{"formula": "monoclinic Ba6IrTe2I3", "sg": "C2/m", "xc": "r2SCAN+rVV10", "net magnetic moment μ [μ_B/atom]": 0.00}
{"formula": "Ag5Au2Zn", "sg": "Pbam", "case": "197Au Mössbauer spectrum", "xc": "r2SCAN", "QS(Au) [mm/s]": -0.46, "Vzz(Au) [×10²¹ V/m²]": -4.31, "ηQ(Au)": 0.02}
{"formula": "tetragonal LuFe4Al8", "sg": "I4/mmm", "xc": "r2SCAN+SOC", "magnetocrystalline anisotropy K [MJ/m³]": -0.27, "magnetocrystalline anisotropy energy [meV per magnetic atom]": -0.079}
{"formula": "monoclinic LaAs2P3", "sg": "P21/m", "xc": "r2SCAN+SOC", "remark": "The undoped crystal's own electrons and holes change the coefficient by 10 μV/K or more up to 10²⁰ per cm³ at 300 K, up to 10²⁰ at 600 K and up to 10²⁰ at 900 K, and the second set's often at heavier doping and lower temperature too. Those values, of which some even have their sign reversed, hang on the overlap, and on giving electrons and holes the same relaxation time. r2SCAN can close a real gap. HSE06 gives these bands a gap of 0.09 eV", "Seebeck coefficient at zero doping and T = 900 K [μV K⁻¹]": -7}
{"formula": "Sr2ScZrO6", "sg": "C2/m", "xc": "r2SCAN", "spin stiffness D [meV Å²]": 931, "magnetic exchange stiffness (Aex) [pJ/m]": 2.7}
{"formula": "K2MoF6", "sg": "P-3m1", "xc": "r2SCAN+SOC", "magnetocrystalline anisotropy K [MJ/m³]": -3.76, "magnetocrystalline anisotropy energy [meV per magnetic atom]": -3.2}
{"formula": "P2O5", "sg": "Fdd2", "case": "at 600 K", "xc": "r2SCAN", "phonon frequency below which 50% of the heat is carried for a grain size of 100 nm [cm-1]": 170, "phonon frequency below which 90% of the heat is carried for a grain size of 100 nm [cm-1]": 537}
{"formula": "tetragonal CrMn3Ni12", "sg": "P4/mmm", "xc": "r2SCAN+SOC", "orbital contribution to the Cr magnetic moment with spins oriented along the c axis [μ_B]": 0.010, "chromium orbital moment m_orb for S ∥ a [μ_B]": 0.009}